First-principles data

Interstitial Ti in 4H-SiC (P63mc) (in its lowest form at each charge) was studied in HSE06 hybrid DFT (remark: not checked against measurements), where its lowest principal elastic dipole moment at charge +2 and E_F = E_v (positive sign: defect expands the lattice) equals 7.9 eV, its second-largest principal value of the elastic dipole tensor P_ij at q = +2 with the Fermi level at the valence band edge (positive sign for expansion) equals 22.6 eV and its largest principal elastic dipole component, q = +2, Fermi level referenced to and set at the VBM (positive sign for lattice dilation) equals 22.6 eV.